1. IrF3 (space group R-3c): GGA-PBE shear modulus G 29 GPa, Young's modulus 74 GPa
2. Mg2Ca3Si2B12 (space group I4/mmm): r²SCAN shear modulus G 73 GPa, Young's modulus 182 GPa
3. Tl5ScO4 (space group P21/m): r²SCAN+rVV10 shear modulus G 13 GPa, Young's modulus 35 GPa
4. TlSe-type indium monotelluride: r²SCAN+rVV10 shear modulus G 15.5 GPa, Young's modulus 39 GPa
5. KNaPo2 (space group P63/mmc): r²SCAN+rVV10 shear modulus G 4.1 GPa, Young's modulus 11.3 GPa
6. Sc2LiBCl2 (space group P-3m1): r²SCAN shear modulus G 38.6 GPa, Young's modulus 94 GPa
7. CaLaIn4 (space group P63/mmc): r²SCAN shear modulus G 28 GPa, Young's modulus 69 GPa
8. Ti2HO (space group P-3m1): r²SCAN shear modulus G 92 GPa, Young's modulus 240 GPa
9. MnZnK2F6 (space group Fm-3m): r²SCAN shear modulus G 35 GPa, Young's modulus 91 GPa
10. Be4ZrY2S (space group R-3m): r²SCAN shear modulus G 73 GPa, Young's modulus 174 GPa
11. V2CH2 (space group P-3m1): r²SCAN shear modulus G 140 GPa, Young's modulus 349 GPa
12. In2PdSr (space group Cmcm): r²SCAN shear modulus G 26 GPa, Young's modulus 67 GPa
13. VLiB4 (space group P6/mmm): r²SCAN shear modulus G 128 GPa, Young's modulus 301 GPa
14. Ta3C2 (space group P6_3/mmc): r²SCAN shear modulus G 176 GPa, Young's modulus 439 GPa
15. Pt2LaSi2 (space group P4/nmm): r²SCAN shear modulus G 48.1 GPa, Young's modulus 130 GPa
16. Re3CrB2 (space group Fmm2): r²SCAN shear modulus G 172 GPa, Young's modulus 443 GPa
17. AlSmCaO4 (space group I4mm): r²SCAN+rVV10 shear modulus G 112 GPa, Young's modulus 279 GPa
18. rock-salt cesium fluoride (space group Fm-3m): r²SCAN+rVV10 shear modulus G 11 GPa, Young's modulus 30 GPa; vs experimental value: shear modulus = 9.61 GPa (NaCl structure, polycrystal, 298 K, Voigt-Reuss-Hill average of single-crystal constants, from single-crystal elastic constants), Young's modulus = 25.41 GPa (NaCl structure, polycrystal, 298 K, Voigt-Reuss-Hill average of single-crystal constants, from single-crystal elastic constants)
19. SnPtTe (space group Pca2_1): r²SCAN+rVV10 shear modulus G 62 GPa, Young's modulus 157 GPa
20. PdNa2P (space group P6_3/mmc): r²SCAN shear modulus G 21 GPa, Young's modulus 53 GPa
21. VFe2Si (space group Fm-3m), no spin: GGA-PBE shear modulus G 67 GPa, Young's modulus 184 GPa
22. Ni3LaB (space group Imma): r²SCAN shear modulus G 51 GPa, Young's modulus 135 GPa
23. Ni9Ti2Zr (space group R-3m): r²SCAN shear modulus G 95 GPa, Young's modulus 247 GPa
24. MoTi2B6 (space group P6/mmm): r²SCAN shear modulus G 241 GPa, Young's modulus 562 GPa
25. NaBH4 (space group P42/nmc): GGA-PBE shear modulus G 9.6 GPa, Young's modulus 25 GPa
26. MgAuIn (space group P-62m): r²SCAN shear modulus G 26 GPa, Young's modulus 70 GPa
27. In2Au3Tm (space group P-3m1): GGA-PBE shear modulus G 19.8 GPa, Young's modulus 55 GPa
28. ε-bismuth oxide: r²SCAN+rVV10 shear modulus G 30 GPa, Young's modulus 70 GPa; vs experimental value: Bi2O3 (β (tetragonal)): Young's modulus = 90 GPa (490 nm film on fused quartz, (021) oriented, nanoindentation)
29. PdCs2TeO5 (space group C2/m): r²SCAN shear modulus G 31 GPa, Young's modulus 80 GPa
30. TaO2F (space group Pnma): r²SCAN+rVV10 shear modulus G 54 GPa, Young's modulus 131 GPa
31. Zr2SiOS2 (space group P4/nmm): GGA-PBE shear modulus G 88.6 GPa, Young's modulus 220 GPa
32. NiTh2C3 (space group Immm): r²SCAN shear modulus G 64 GPa, Young's modulus 170 GPa